We ran r2SCAN on an ordered alloy with Ga on 1 of 16 W sites in W in Im-3m (neutral W15Ga cell of symmetry Pm-3m) (remark: good to about 1 Å³) and found that its volume difference from the pure host crystal per gallium atom is -1.5 Å^3.